AK13 run on tetragonal ZrGeO4 (space group P4/nbm, No. 125), +2% biaxial (001) strain at constant perpendicular cell length finished: average electron effective mass = 1.57 m₀
DFT (PBEsol) run on tetragonal Pb4MgS3Se2 (space group I4mm, No. 107) finished: average electron effective mass = 0.25 m₀
DFT (PBEsol) run on rhombohedral Rb5LiSbAs (space group R3m, No. 160), at the lattice parameters of K5LiSbAs finished: average electron effective mass = 0.15 m₀
hybrid DFT (HSE06) run on rhombohedral Ba2TlNbO6 (space group R-3, No. 148), ε_[0001] = +0.8%, uniaxial finished: average electron effective mass = 0.35 m₀
HSE06+D3 run on hexachlorobenzene (C6Cl6) (remark: doubtful) finished: average electron effective mass = 3.87 m₀
DFT (PBEsol) run on rhombohedral Ti5Pt4NiGe5 (space group R3m, No. 160), pressurized to 3 GPa finished: average electron effective mass = 2.25 m₀
DFT (PBEsol) run on BeTe (space group F-43m), +0.8% biaxial strain in the (111) plane finished: average electron effective mass = 0.35 m₀
DFT (PBEsol) run on monoclinic NaLiV2Se3S (space group C2/m, No. 12), ε_biax = +1.5% in the (001) plane (remark: doubtful: the gap is so narrow that the bands may be inverted) finished: average electron effective mass = 0.81 m₀
optB88-vdW run on tetragonal CdAl2O4 (space group P-42m, No. 111) finished: average electron effective mass = 0.35 m₀
DFT (PBEsol) run on orthorhombic GeSc2S4 (space group Cccm, No. 66) (remark: doubtful: it relaxed to a cell whose proportions differ from the given one's by over 8%) finished: average electron effective mass = 0.44 m₀
TPSS run on orthorhombic SnGeO4 (space group Cmmm, No. 65), ε_biax = +2.4% in the (100) plane finished: average electron effective mass = 0.15 m₀
DFT (PBEsol) run on orthorhombic CsCN (space group Pmmn, No. 59) (remark: doubtful) finished: average electron effective mass = 1.01 m₀
r2SCAN+D3(BJ) run on monoclinic C7H5N (space group Pc, No. 7) finished: average electron effective mass = 2.21 m₀
rVV10 run on orthorhombic C2N2Te3 (space group Pnma, No. 62) finished: average electron effective mass = 0.64 m₀
HSE06+D3 run on C9H7N3OTe (space group P-1) (remark: doubtful) finished: average electron effective mass = 3.67 m₀
hybrid DFT (HSE06) run on tetragonal CuZnHgBSe4 (space group I-4, No. 82) finished: average electron effective mass = 0.13 m₀